* In3GaAs3Bi (Cm): r2SCAN meta-GGA Bi-site bond length averaged over the 4 nearest neighbours 2.801 angstrom
* CdBiP (C2): r2SCAN meta-GGA Bi-site bond length averaged over the 4 nearest neighbours 2.927 angstrom